DFT results

We ran DFT (r2SCAN) on CaZrRh [P4/nmm] and found that its N(EF) is 1.09 per eV per atom. When Zn3Ag2Ba3 [Cmcm, orthorhombic] is calculated with DFT (r2SCAN), the N(EF) is 0.76 per eV per atom. When Al2Ga2Ag3 [C2/m, monoclinic] is calculated with DFT (r2SCAN), the N(EF) is 0.21 per eV per atom. When Pd2LaCa [P4/mmm, tetragonal] is calculated with DFT (r2SCAN), the N(EF) is 0.43 per eV per atom. When Ni5TiP6O24 [R3, rhombohedral] is calculated with r2SCAN+U, the N(EF) is 0.18 per eV per atom. We ran DFT (r2SCAN) on Pt2MnMg [I4/mmm, tetragonal] and found that its N(EF) is 0.19 per eV per atom. We ran DFT (r2SCAN) on Fe15Ti2Y2 [R-3m, rhombohedral] and found that its N(EF) is 0.47 per eV per atom. When ZrScSi2 [Amm2, orthorhombic] is calculated with DFT (r2SCAN), the N(EF) is 0.38 per eV per atom. When Mg5In2Sn [Immm] is calculated with DFT (r2SCAN), the N(EF) is 0.36 per eV per atom. When Pd6RhFe [P4/mmm, tetragonal] is calculated with DFT (r2SCAN), the N(EF) is 0.94 per eV per atom. We ran DFT (r2SCAN) on PdNi3La4 [Pmm2, orthorhombic] and found that its N(EF) is 0.72 per eV per atom. When Y2Se [Cmcm] is calculated with r2SCAN+rVV10, the N(EF) is 0.67 per eV per atom. We ran DFT (r2SCAN) on AlGa2Zr [I-4m2, tetragonal] and found that its N(EF) is 0.27 per eV per atom. We ran DFT (r2SCAN) on Ti5Si2C3 [R-3m] and found that its N(EF) is 0.28 per eV per atom. When LaIrBN [P4/nmm] is calculated with DFT (r2SCAN), the N(EF) is 0.20 per eV per atom. We ran DFT (r2SCAN) on Fe5CrV6 [Immm, orthorhombic] and found that its N(EF) is 0.66 per eV per atom.